r²SCAN run on Rh2 Sb1 Te1 (space group P-6m2, no. 187) finished: electrons per atom (filled shells, Te 5s) = 1.7, band centre from the Fermi level (filled shells, Te 5s) = -12.60 eV, electrons per atom (filled shells, Te 5p) = 4.0, band centre from the Fermi level (filled shells, Te 5p) = -4.62 eV